Computed values

tetragonal Hf2O6Ti (P42/mnm); r²SCAN; calculated band gap: 3.07 eV
orthorhombic AlB14Li (Imma); r²SCAN (remark: without LO-TO splitting); highest phonon wavenumber at q = 0 (without LO–TO splitting): 1073 1/cm
delafossite CuFeO2 (R-3m), at 600 K; r2SCAN+U; cutoff frequency for 50% of the phonon heat transport: 73 1/cm; cutoff frequency for 90% of the phonon heat transport: 221 1/cm
stannite-type Cu2GeHgS4, S 2p3/2 core level; HSE; core-level binding energy referenced to the VBM: 161.37 eV
tetragonal MgP4Si2Zn (I-4), holes; r2SCAN+SOC; peak thermoelectric power factor per relaxation time at 300 K: 21 ×10¹⁰ W/(m K² s); peak thermoelectric power factor per relaxation time at 600 K: 58 ×10¹⁰ W/(m K² s); peak thermoelectric power factor per relaxation time at 900 K: 81 ×10¹⁰ W/(m K² s)
trigonal Al2K2O7Sb2 (P-3m1); r²SCAN; 298 K rms displacement ⟨u_c²⟩^(1/2) of oxygen atoms: 0.129 Å; root-mean-square displacement of oxygen perpendicular to the c axis at 298 K: 0.131 Å
α-barium aluminum pentafluoride; r²SCAN; minimum aluminum–fluorine bond distance d_min: 1.77 Å; minimum barium–fluorine bond distance d_min: 2.64 Å
Al4(P2S6)3 (C2), holes; HSE06+SOC; Seebeck coefficient at 900 K and a carrier concentration of 1e+18 cm⁻³: 774 μV/K; Seebeck coefficient at 900 K and a carrier concentration of 1e+19 cm⁻³: 576 μV/K; Seebeck coefficient at 900 K and a carrier concentration of 1e+20 cm⁻³: 378 μV/K; Seebeck coefficient at 900 K and a carrier concentration of 1e+21 cm⁻³: 184 μV/K